1. Cu2O(100) with 5.6 bridging OH/nm² (model of native copper oxide), reaction O-[C4H12NSi]* + HfCl4 → O-HfCl3* + [C4H12NSi]Cl at a full inhibitor layer of bis(dimethylamino)dimethylsilane (bound by SiMe2(NMe2)2 + H* → SiC4H12N* + C2H7N; 1.4 per nm²), 1.43 nm² periodic slab, gas held at 10 Pa: transition-state theory on optB88-vdW//r²SCAN+rVV10 (remark: not checked against measurements; with estimated vibrations) lg(k/s⁻¹) for the reaction starting from the adsorbed state, 250 °C -6.3
2. a-HfO2 slab with 6.7 surface OH per nm², reaction Hf(NMe2)4 → HfC8H24N4(H)* (in which the surface's O-H bond parts, with what it took from the surface in brackets; Hf(NMe2)4 = tetrakis(dimethylamido)hafnium) at a full inhibitor layer of ethanol (bound by EtOH + OH* → C2H5O* + H2O; 5.9 per nm²), 1.19 nm² periodic slab, gas held at 10 Pa: transition-state theory on ωB97M-V//r²SCAN+rVV10 (remark: not checked against measurements; one patch of a glass that a learned potential made; with estimated vibrations) lg(k/s⁻¹) for the reaction starting from the adsorbed state, 250 °C -12.6
3. amorphous SiO2 with 4.1 OH per nm², reaction O-[C3H9Si]* + AlEt3 → O-AlEt2* + [C3H9Si]Et (AlEt3 = triethylaluminium) at a full inhibitor layer of (dimethylamino)trimethylsilane (bound by SiMe3(NMe2) + H* → SiC3H9* + C2H7N; 2.8 per nm²), 1.45 nm² cell, gas at 10 Pa: transition-state theory on HSE06-D3(BJ)//r²SCAN+rVV10 (remark: not checked against measurements; one patch of a glass that a learned potential made; the slab has a lower form; with estimated vibrations) lg(k/s⁻¹) for the reaction starting from the adsorbed state, 250 °C -9.7
4. a-Al2O3 slab with 7.2 surface OH per nm², reaction [C5H7O2]* + Hf(NMe2)4 → NMe2* + [C5H7O2]Hf(NMe2)3* (Hf(NMe2)4 = tetrakis(dimethylamido)hafnium) at a full inhibitor layer of acetylacetone (enol) (bound by Hacac + OH* → C5H7O2* + H2O; 3.6 per nm²), less one molecule per cell,, 1.11 nm² periodic slab, gas held at 10 Pa: transition-state theory on optB88-vdW//r²SCAN+rVV10 (remark: not checked against measurements; an unconfirmed saddle; one patch of a glass that a learned potential made; the slab has a lower form; with estimated vibrations) lg(k/s⁻¹) for the reaction starting from the adsorbed state, 250 °C -16.0
5. amorphous Si3N4 with 4.3 NH2 and 4.3 NH per nm², carrying the product of Mo(CO)6 → Mo(CO)5* + CO, reaction Mo(CO)5* + H2 → Mo(CO)4(H2)* + CO, 1.16 nm² periodic slab, gas held at 10 Pa: transition-state theory on rev-vdW-DF2//r²SCAN+rVV10 (remark: not checked against measurements; its edge-sharing tetrahedra may be unusually reactive; one patch of a glass that a learned potential made; the ligand could probably leave far faster unaided; the slab has a lower form) lg(k/s⁻¹) for the reaction starting from the adsorbed state, 250 °C -0.3
6. H-terminated Si(110) (one H per top-layer Si atom), reaction Si-H* + SiHCl3 → Si-SiHCl2* + HCl, 1.25 nm² periodic slab, gas held at 10 Pa: transition-state theory on HSE06-D3(BJ)//r²SCAN+rVV10 (remark: r2SCAN+rVV10 missed its lab check on sticking probabilities; with estimated vibrations) lg(k/s⁻¹) for the reaction starting from the adsorbed state, 250 °C -11.6
7. OH-covered wurtzite CoO(0001) (5.7 bridging OH/nm²) as a model for the native oxide on Co, reaction MoO2Cl2 → MoO2Cl* + Cl* at a full inhibitor layer of acetic acid (bound by AcOH + OH* → C2H3O2* + H2O; 5.7 per nm²), 1.40 nm² periodic slab, gas held at 10 Pa: transition-state theory on HSE06-D3(BJ)//r²SCAN+rVV10 (remark: not checked against measurements; from a constrained structure, not a true saddle; its electronic state is in doubt; with estimated vibrations) lg(k/s⁻¹) for the reaction starting from the adsorbed state, 400 °C 3.7
8. clean ruthenium (0001) surface, reaction Ru(chd)(CO)3 → C9H7O3Ru* + H* (by C-H scission; Ru(chd)(CO)3 = tricarbonyl(1,3-cyclohexadiene)ruthenium) at a full inhibitor layer of butanethiol (bound by BuSH → C4H9S* + ½ H2; 5.7 per nm²), 1.57 nm² periodic slab, gas held at 10 Pa: transition-state theory on rev-vdW-DF2//r²SCAN+rVV10 (remark: not checked against measurements; from a constrained structure, not a true saddle; with estimated vibrations) lg(k/s⁻¹) for the reaction starting from the adsorbed state, 250 °C -46.6